- ZrTiSnSe$_{6}$ (zirconium titanium tin selenide), substitutional iodine on the selenium site (next to 2 Sn and 1 Ti) in a sheet, I doping level: 8.33%: DFT (PBEsol) average DOS within approximately ±0.4 eV of the Fermi level 0.244 states/eV per atom